PET-OMat-S (machine-learned potential) predicts that HgCdZn$_2$Se$_4$ (space group I$\bar{4}$2m) has an E$_f$ of -0.5 eV atom⁻¹.

SevenNet-l3i5 (machine-learned potential) predicts that GeSnSe2 (space group P4/mmm) (remark: without LO-TO splitting) has a top zone-centre optical mode of 97 cm^-1.